Calculations on MgHf3Ir2NiIn2 (space group Amm2) with DFT-PBEsol (remark: without LO-TO splitting) yield a highest-frequency Γ mode without LO–TO splitting of 319 cm-1. Calculations on CsRbBr2F4 (space group R-3m) with DFT-PBEsol yield a formation energy of -1.81 eV/atom. With PET-OMat-S (machine-learned potential), we obtain for ordered In0.75Ga0.125Al0.125N (space group P3m1, no. 156) a formation energy of -0.20 eV/atom. With PET-OMat-S (machine-learned potential), we obtain for ordered Al2Sn0.5Si0.5Te (space group I-4, no. 82) a bulk modulus K of 46 GPa. Calculations on HfSn2O4 (space group P4_2/mbc, no. 135) with B3LYP yield a bulk modulus K of 58 GPa. With DFT-PBEsol, we obtain for Co4Fe3Si (space group P4/mmm, no. 123) a cell volume per atom of 10.8 A^3/atom. Calculations on Cr2MoNbN2 (space group P4mm, no. 99) (-1.5% biaxial strain in the (001) plane, other dimensions held) with DFT-PBEsol yield a N(E) within ~0.2 eV of EF of 0.390 states/eV per atom, a strain energy per atom of 13.84 meV/atom and an average in-plane stress (σxx + σyy)/2 (tensile > 0) of -13.92 GPa. Calculations on In3Pd2Ni (space group P3m1, no. 156) with BLYP yield a N(E) within ~0.2 eV of EF of 0.484 states/eV per atom. Calculations on ordered Ba0.5Sr0.5SO4 (space group P-3m1, no. 164) with DFT (LDA) yield a GH of 25.89 GPa, a Young's modulus E in the Hill approximation of 69.40 GPa, a C11 of 106.3 GPa, a C12 of 57.83 GPa and a C13 of 53.73 GPa. With DFT-PBEsol, we obtain for ordered In0.5Ga0.5P (space group P3m1, no. 156) (-4.5% biaxial strain in the (0001) plane) a cell volume per atom of 21.2 A^3/atom. With r2SCAN+rVV10, we obtain for Ni3Mg2Ba (space group P4/mmm, no. 123) a N(E) within ~0.2 eV of EF of 0.760 states/eV per atom. With DFT-PBEsol, we obtain for Hf2Ca3Se7 (space group I4/mmm, no. 139) a cell volume per atom of 26.6 A^3/atom. Calculations on monoclinic TaInO4 with DFT-r2SCAN yield a directionally averaged hole effective mass (harmonic mean) of 2.002 m₀ and a median ħω of optical transitions of 8.316 eV. Calculations on Zn2GaAl3O8 (space group Cm) with DFT-PBEsol yield a formation energy of -2.40 eV/atom. Calculations on SnHgAs2 (space group Cm, no. 8) with SCAN+rVV10 (remark: doubtful: it includes the strain energy of another functional's geometry) yield a total-energy difference E − E(ordered I-42d) of 36.69 meV/atom. With DFT-PBEsol, we obtain for SnSc3 (space group Pm-3m, no. 221) a N(E) within ~0.2 eV of EF of 1.957 states/eV per atom, a mean Fermi velocity ⟨vF⟩ of 1.941 10⁵ m/s, a GH of 33.20 GPa, a Young's modulus E in the Hill approximation of 86.02 GPa, a C11 of 99.55 GPa and a C12 of 55.42 GPa. Calculations on NiCo8Ir2 (space group C2/m, no. 12) with SOGGA11 (remark: doubtful: it includes the strain energy of another functional's geometry) yield a formation energy of 0.03 eV/atom. With DFT-r2SCAN, we obtain for TiMnLaGe2 (space group I-4m2, no. 119) (remark: doubtful; without LO-TO splitting) a highest-frequency Γ mode without LO–TO splitting of 269 cm-1. Calculations on ZnCo8Nb3 (space group P3m1, no. 156) with DFT-HSE06 yield a N(E) within ~0.4 eV of EF of 0.429 states/eV per atom, a spin polarization around the Fermi energy of -10.38 % and a largest local magnetic moment (spin contribution) of 2.174 μ_B. Calculations on Ti4CrCu3 (space group P4/mmm) with DFT-PBEsol yield a theoretical band gap of 0.00 eV. With r2SCAN+D3(BJ), we obtain for C2H4S2 (space group Pna2_1, no. 33) an effective mass of electrons of 2.36 m₀. Calculations on C8H9NSe (space group P-1, no. 2) (at 1 GPa) with rVV10 yield a cell volume per atom of 9.6 A^3/atom. Calculations on Mg2Zn2SSe3 (space group R3m) with MS2 (remark: doubtful: it includes the strain energy of another functional's geometry) yield a formation energy of -1.01 eV/atom. With DFT-r2SCAN, we obtain for AlNi5 (space group Pmmn, no. 59) a bulk modulus K of 204 GPa. With WC, we obtain for Cu2SiSe3 (space group Cmc21) a directionally averaged hole effective mass (harmonic mean) of 0.632 m₀. Measurements on unstrained ZrGe (Pnma) find a band gap of 0 eV (metallic, no gap). With WC, we obtain for FeB-type ZrGe (-1.5% biaxial strain in the (001) plane) a theoretical band gap of 0.00 eV. With BEEF-vdW, we obtain for LaLu5Ru4Ni2 (space group I4/mmm) a formation energy of -0.42 eV/atom. Calculations on SeS (space group P1, no. 1) (+3% biaxial strain in the (001) plane, other dimensions held) with r2SCAN+D3(BJ) (remark: doubtful: it relaxed to a cell whose proportions differ from the given one's by over 8%) yield a theoretical band gap of 1.79 eV. Calculations on Rh8Cu (space group I4/mmm) with GAM yield a theoretical band gap of 0.00 eV. Calculations on Pb3SnIn2Fe6 (space group Imm2, no. 44) with optB86b-vdW (remark: not the ground state) yield a magnetization M of 1.04 μ_B/atom. With DFT-PBEsol, we obtain for CoPt2Fe (space group Pmmm, no. 47) a mass density of 15.89 g/cm^3, an average distance from each atom to its closest neighbor of 2.638 Å, an a of 2.674 Å, a cell length b of 3.685 Å, a lattice constant c of 5.355 Å and an average of the 12 shortest interatomic distances from the Co site of 2.648 Å. With r2SCAN+D3(BJ), we obtain for ordered BaIrAl3.5In0.5 (space group P2/m, no. 10) (remark: doubtful) a N(E) within ~0.4 eV of EF of 0.301 states/eV per atom.